DFT results

* FeCo2Ni9 in P4/mmm, #123, under 4 GPa pressure: HSEsol total magnetic moment per atom 1.18 Bohr magnetons per atom
* PrSCl in P4/nmm, #129: PBEsol+SOC total magnetic moment per atom 0.65 Bohr magnetons per atom